Simulation summary

compound & symmetry & system & functional & remark & substitutional energy [eV] \\
\hline
Cs2CuBrCl6 & I4/mmm & point defect Se_Br, 1 in 4 & DFT (r2SCAN) & - & -0.37 \\
RhZnSb & F-43m & Bi substituting for Sb, 1 in 8 & DFT (PBEsol) & - & 0.62 \\
LiGeBiTe3 & P3m1 & point defect Sb_Bi, 1 in 4 & DFT (r2SCAN) & - & 0.35 \\
Ca-Mg-Sn compound CaMgSn6 & P4/mmm & point defect Hf_Ca, 1 in 4 & hybrid DFT (HSE06) & - & 1.15 \\
kesterite Cu2ZnGeS4 & I-4 & point defect Se_Ge, 1 in 4 & hybrid DFT (HSE06) & doubtful: it includes the strain energy of another functional's geometry & 3.55 \\
Ag6SnSb (silver tin antimonide) & P4/mmm & point defect Pb_Sn, 1 in 4 & DFT (r2SCAN) & - & 0.19 \\
La8Ge3Se5 & R-3m & point defect Cl_Se (site 1 of 3), 1 in 10 & SevenNet-l3i5 (machine-learned potential) & - & 0.39 \\
Ti-Ta-Al compound Ti4TaAl5 & P4/mmm & point defect Ga_Al (site 2 of 3), 1 in 20 & DFT (PBEsol) & - & -0.08 \\
BaNb4O6 & Cmmm & C substituting for O (4-fold site), 1 in 18 & MACE-MPA-0 (machine-learned potential) & - & 4.37 \\
GeO2 & I-4 & point defect P_O (site 2 of 2), 1 in 24 & DFT (r2SCAN) & - & 4.11 \\
scheelite-type YVO4 & I41/a & In substituting for V, 1 in 4 & hybrid DFT (HSE06) & doubtful: it includes the strain energy of another functional's geometry & 8.22 \\
mullite-type Bi2Al4O9 & - & point defect Ag_Al (4-fold site), 1 in 8 & SOGGA & - & 9.01 \\
ordered Mg0.5Zn0.5Se & Pmc2_1 & point defect Cl_Se (site 2 of 2), 1 in 16 & DFT (PBEsol) & - & 0.94 \\
Sc6Al2CN & I4/mmm & point defect Co_Al, 1 in 6 & hybrid DFT (HSE06) & doubtful: it includes the strain energy of another functional's geometry & 1.39 \\
La3Pd2NiSn3 & P31m & Sb substituting for Sn, 1 in 9 & DFT (r2SCAN) & - & -0.10 \\
SrPuO4 (strontium plutonium oxide) & R-3m & point defect Ta_Pu, 1 in 4 & PET-OMat-S (machine-learned potential) & - & 0.85 \\
MgAl2O4 (magnesium aluminum oxide) & I4_1/amd & point defect H_O, 1 in 16 & hybrid DFT (HSE06) & doubtful: it includes the strain energy of another functional's geometry & 8.01 \\
Ga2B3P5 & Imm2 & S substituting for P (next to 1 B), 1 in 15 & DFT (r2SCAN) & - & 0.52 \\
URuSn & P31m & In substituting for Sn, 1 in 9 & DFT (PBEsol) & - & 0.64 \\
HfZrAg & P4/nmm & Zn substituting for Ag, 1 in 8 & BEEF-vdW & doubtful: it includes the strain energy of another functional's geometry & -0.17 \\
CdSnSCl2 & Cmcm & O substituting for Cl, 1 in 12 & mBEEF & doubtful: it includes the strain energy of another functional's geometry & 0.79 \\
Ti-Ag compound Ti2Ag & I4/mmm & point defect Pd_Ag, 1 in 9 & DFT-LDA & doubtful: it includes the strain energy of another functional's geometry & -1.03 \\
Ag2HgSnSSe3 & Cm & In substituting for Hg, 1 in 4 & hybrid DFT (HSE06) & doubtful: it includes the strain energy of another functional's geometry & -0.23 \\
Cs2PdSb2 (cesium palladium antimonide) & C2/c & point defect Au_Pd, 1 in 6 & MACE-MPA-0 (machine-learned potential) & - & 0.33 \\
Ca-Pt-Pd-Sn compound Ca2PtPdSn4 & Amm2 & point defect Ag_Pd, 1 in 4 & r2SCAN+SOC & doubtful: it includes the strain energy of another functional's geometry & 1.41 \\
Ti-Pd compound Ti2Pd3 & C2/m & point defect Ag_Ti, 1 in 12 & DFT (r2SCAN) & - & 0.91 \\
Ti4ZnGeC2 & P-6m2 & N substituting for C, 1 in 8 & r2SCAN+SOC & doubtful: it includes the strain energy of another functional's geometry & -1.92 \\
Sc-Zn compound ScZn2 & P-62m & point defect W_Sc, 1 in 9 & DFT (r2SCAN) & - & 2.62 \\
ordered PbSe0.625Te0.375 & C2/m & point defect S_Te (site 1 of 2), 1 in 9 & DFT (r2SCAN) & - & -0.21 \\
BaMgSiS4 & P2_1/m & point defect Rb_Ba, 1 in 4 & PET-OMat-S (machine-learned potential) & - & 2.44 \\
Cu3Au-type Pt3In & - & point defect Nb_In, 1 in 8 & AM05 & doubtful: it includes the strain energy of another functional's geometry & -1.93 \\
Ca2YCu2 & P4/mbm & Mn substituting for Cu, 1 in 12 & vdW-DF-C09 & doubtful: it includes the strain energy of another functional's geometry & 1.65 \\